1. tetragonal Cs2CuBrCl6 (I4/mmm), +3% shear deformation between [001] and [100]: HSE06 calculated minimum vertical band gap 1.547 eV, directionally averaged hole effective mass (harmonic mean) 0.997 mₑ, strain energy 0.130 meV atom⁻¹, shear component of the stress tensor 0.053 GPa
2. monoclinic Ag2HgSnSTe3 (Cm): HSE06 calculated minimum vertical band gap 0.453 eV
3. orthorhombic ZnHfO3 (Amm2): evGW@r2SCAN calculated minimum vertical band gap 5.519 eV
4. monoclinic Rb2PbBr4 (C2/m): vdW-DF3-opt2 calculated minimum vertical band gap 2.897 eV
5. C28H16N2 (C2/c), +1.2% shear strain between [010] and [001]: DD-r2SCANH (remark: doubtful: the k-mesh, or the interpolation on it, may be too coarse) calculated minimum vertical band gap 2.811 eV
6. magnesium metasilicate post-perovskite, +2.4% strain along the [100] axis, no transverse cell relaxation: DD-RSH-CAM calculated minimum vertical band gap 8.576 eV; vs measured: unstrained MgSiO3 (enstatite, Pbca): band gap 8.8 eV (300 K, normal-incidence specular reflectance)
7. tetragonal lithium orthoantimonate (Li3SbO4) (I4/mmm): M11 calculated minimum vertical band gap 9.498 eV
8. orthorhombic Cu2CdSiSe2Te2 (Fmm2), -1.5% (100) biaxial strain: HSE06 calculated minimum vertical band gap 1.212 eV, strain energy 3.832 meV atom⁻¹, ⟨σ_∥⟩ (tension positive) -1.583 GPa
9. fcc argon (Fm-3m): TASK calculated minimum vertical band gap 13.18 eV; vs measured: band gap 14.16 eV (solid)
10. monoclinic C2H4N2Se2 (P21/c): HSE06+D3 calculated minimum vertical band gap 2.749 eV, directionally averaged hole effective mass (harmonic mean) 1.272 mₑ
11. orthorhombic C6H9FO4 (P212121), pressure: 4 GPa: LDA calculated minimum vertical band gap 3.900 eV
12. trigonal Ba2CaSb2 (P-3m1): HSE06 calculated minimum vertical band gap 0.991 eV, directionally averaged hole effective mass (harmonic mean) 0.316 mₑ